Calculated properties

formula, symmetry, method, result
LaSeCl, Pnma, r2SCAN+rVV10, phonon cutoff frequency 261 1/cm; highest Γ-point LO phonon wavenumber 261 1/cm; mean phonon frequency 142 1/cm; TD derived from the average phonon frequency 273 K; largest gap in the vibrational density of states (VDOS) 0 1/cm; zero-point energy correction 26.5 meV per atom
K2S2O5, P21/m, DFT (r2SCAN), phonon cutoff frequency 1212 1/cm; highest Γ-point LO phonon wavenumber 1212 1/cm; mean phonon frequency 384 1/cm; TD derived from the average phonon frequency 737 K; largest gap in the vibrational density of states (VDOS) 322 1/cm; zero-point energy correction 71.5 meV per atom
K4Y3SbSe8, R-3m, r2SCAN+rVV10, phonon cutoff frequency 229 1/cm; highest Γ-point LO phonon wavenumber 229 1/cm; mean phonon frequency 127 1/cm; TD derived from the average phonon frequency 244 K; largest gap in the vibrational density of states (VDOS) 0 1/cm; zero-point energy correction 23.7 meV per atom
potassium hexafluorouranate(IV), P-62m, r2SCAN+U, phonon cutoff frequency 462 1/cm; mean phonon frequency 222 1/cm; TD derived from the average phonon frequency 426 K; largest gap in the vibrational density of states (VDOS) 13 1/cm; zero-point energy correction 41.3 meV per atom; specific isochoric heat capacity cv at T = 298 K 0.467 J g⁻¹ K⁻¹
AuTe2S, P-1, r2SCAN+rVV10, phonon cutoff frequency 258 1/cm
Sr3Mn2TiO9, P-3m1, r2SCAN+U, phonon cutoff frequency 820 1/cm; mean phonon frequency 337 1/cm; TD derived from the average phonon frequency 646 K; largest gap in the vibrational density of states (VDOS) 154 1/cm; zero-point energy correction 62.6 meV per atom; specific isochoric heat capacity cv at T = 298 K 0.522 J g⁻¹ K⁻¹
Ca2InAlSe5, Cmc21, r2SCAN+rVV10, phonon cutoff frequency 435 1/cm; highest Γ-point LO phonon wavenumber 434 1/cm; mean phonon frequency 154 1/cm; TD derived from the average phonon frequency 295 K; largest gap in the vibrational density of states (VDOS) 97 1/cm; zero-point energy correction 28.6 meV per atom
monoclinic cupric fluoride, P21/c, DFT (r2SCAN), phonon cutoff frequency 601 1/cm; highest Γ-point LO phonon wavenumber 601 1/cm; mean phonon frequency 270 1/cm; TD derived from the average phonon frequency 519 K; largest gap in the vibrational density of states (VDOS) 0 1/cm; zero-point energy correction 50.3 meV per atom